Simulation summary

ωB97M-V/SMD//B3LYP-D4 with no outer waters predicts that the aqueous conversion of [Al(C4H2O4)(H2O)4]⁺ (octahedral, singlet, ligand bound by 2 carboxyl O) to [Al(C4H3O4)(OH)(H2O)4]⁺ (octahedral, singlet, ligand bound by 1 carboxyl O, protonated at carboxyl O) (balanced by liquid water; ligand, in any protonation state: maleate) (remark: not checked against measurements) has a standard-state Gibbs free energy change (25 °C) of 14.0 kJ/mol.

r2SCAN predicts that P on Si's site in Si2N2O (Cmc21) (charge -1) (remark: such values missed their lab check) has a N 1s XPS binding energy shift from the pristine host (initial-state approximation, one atom 3.0 Å away from the defect center) of -0.38 eV, a Si 2p XPS binding energy shift from the pristine host (initial-state approximation, one atom 3.4 Å away from the defect center) of -1.77 eV, an O 1s XPS binding energy shift from the pristine host (initial-state approximation, one atom 3.4 Å away from the defect center) of -0.60 eV, a N 1s XPS binding energy shift from the pristine host (initial-state approximation, one atom 3.5 Å away from the defect center) of -0.92 eV, a Si 2p XPS binding energy shift from the pristine host (initial-state approximation, one atom 3.6 Å away from the defect center) of -1.84 eV and an O 1s XPS binding energy shift from the pristine host (initial-state approximation, one atom 3.9 Å away from the defect center) of -0.48 eV.

PBEsol on HSE06 geometries predicts that interstitial H (charge -1; 5.2 Å into the amorphous SiO2 from the interface; nearest its centre are H at 0.0 Å, Si at 1.5 Å and O at 2.3 Å) in a stack of monoclinic HfO2(001) on amorphous SiO2 (remark: atoms' shifts narrowly missed their lab check; one small model of the interface) has a defect-induced initial-state O 1s binding-energy shift averaged over 2 atoms 3.9 Å from the defect center (higher-valued of 2 site types at that distance) of -0.45 eV, an initial-state shift in the 1s binding energy of one oxygen atom caused by the defect centered 4.0 Å away of -0.73 eV and an initial-state shift in the 2p binding energy of one silicon atom caused by the defect centered 4.2 Å away of -0.58 eV.

PBE0-D3(BJ)//ωB97X-D3(BJ) gives the gas-phase dissociative ionization e⁻ + FeCpEt(CO) → FeCp(CO) + C2H5⁺ + 2 e⁻ (remark: not checked against measurements; a ground state's spin is unsure) a thermochemical reaction threshold ΔE(0 K) of 9.61 eV.

r2SCAN+rVV10 on r2SCAN geometries predicts that the recoil ejection of NH2 from the surface of rearranged form of α-cristobalite SiO2(101) with NH2 (kick along the outward normal to the group NH2 as a whole, which has 1 N-Si bond to the surface and whose N lies 0.89 Å below the highest atom, 1.63 nm² cell at 0 K) (remark: not checked against measurements) has a neutral NH2 removal energy at frozen geometry of 5.29 eV.

r2SCAN+rVV10 predicts that atomic F on the mono-Cl Si(100) 2×1 dimer surface (adsorbate loading of 0.85 per nm²) (remark: a bond of the surface opens) has a d_min(F_ads-Si_surf) of 1.61 angstrom.

ωB97X-D3(BJ) gives gaseous GaMe2(OMe)⁻ (doublet, anion of: methoxodimethylgallium) (remark: the ion is at best metastable) a highest methyl ligand spin population (Hirshfeld) of 0.11 and a Hirshfeld spin density on the methoxy group of 0.08.

r2SCAN on HSE06 geometries predicts that Si on C's site next to interstitial H in 4H-SiC (P63mc) (4H polytype, charge 0, spin 1/2, on the hexagonal site of C, about Cs symmetry, nucleus: Si with 3 C at 1.85 to 1.88 Å and 1 Si at 2.19 Å, 3.81 Å from the atom with the most spin) (remark: this charge is never the stable one) has a Voronoi spin population of the atom of 0.138 electrons.